MnFe3 in C2/m | PET-OMat-S (machine-learned potential) (remark: doubtful) | Hill shear modulus: 74.23 GPa | isotropic Young's modulus in the Voigt–Reuss–Hill (VRH) scheme: 110.0 GPa | ν_H: -0.259 | isotropic aggregate V_P: 3.772 km/s | transverse elastic wave velocity in the polycrystal: 2.929 km/s | Debye temperature from elastic wave velocities: 422.7 K
AlSc2N3 in P-3m1 | GW (G0W0 from PBEsol) | theoretical band gap: 1.43 eV
CoNiCu in I4mm | SCAN (remark: doubtful: it includes the strain energy of another functional's geometry) | enthalpy of formation: 0.06 eV/atom
As2Te3 in C2/m | PBE+D3(BJ) | Hill shear modulus: 25.68 GPa | isotropic Young's modulus in the Voigt–Reuss–Hill (VRH) scheme: 61.92 GPa | ν_H: 0.205
Sr3HfZrO7 in I4mm | CHGNet 0.3.0 (machine-learned potential) | V/N: 15.2 Å3/atom
PbCl2 in Cmce, lattice fixed to that of PbBr2 | rev-vdW-DF2 | average nearest-neighbor distance: 2.930 angstrom | mean Cl-site bond distance (CN = 3): 2.939 angstrom
TiTaRuAl in P4mm | PBEsol (remark: without LO-TO splitting) | top zone-centre optical mode: 291 cm-1
Rb3CuMnO4 in Cmcm | PBE+U | lattice constant a: 6.441 angstrom | cell length b: 9.768 angstrom | lattice parameter c: 11.30 angstrom
Sn2HfRuO6 in C2/m | PBE | V/N: 13.2 Å3/atom
BaAg2ZrTe4 in Cmm2, +2% uniaxial strain along [100] | SevenNet-l3i5 (machine-learned potential) | V/N: 36.0 Å3/atom
CoNi2Cu in P2/m | MACE-MPA-0 (machine-learned potential) | lowest optical phonon frequency at Γ (imaginary shown as negative): 109.3 cm-1
SnGeTe2 in Cm, ε_biax = -0.5% in the (100) plane | LDA (remark: doubtful) | minimum distance from Te to its nearest neighbors: 2.826 angstrom | longest Te–X distance (X = first-shell neighbor): 3.228 angstrom